| Formula | Symmetry | Theory | Absorption of a small sphere in water (400 to 700 nm) [μm²/μm³] | Absorption of a small sphere in water (700 to 1350 nm) [μm²/μm³] |
|---|---|---|---|---|
| Pt₇Ge₂Sb | #139 | r2SCAN | 14 | 3.1 |
| V₃Fe | #123 | r2SCAN | 10 | 4.0 |